Calculated properties

We ran HSE06 ΔSCF on r²SCAN+rVV10 geometries on a surface Ti atom (bonded to 5 O, and to C of the adsorbate; 0.7 Å below the adsorbate-free surface's top heavy atom) beside intact adsorbed pyrrole on clean anatase TiO₂(101) (adsorbate coverage of 0.86 per nm²) (remark: its calibration, in a metal, may not carry over; less sure, as electrons probably drifted into a level that the hole pulls down; less sure for a transition metal in a compound) and found that its E_B(Ti 2p3/2) (adsorbate-free surface E_vac = 0, calibrated to one experimental line) is 463.50 eV.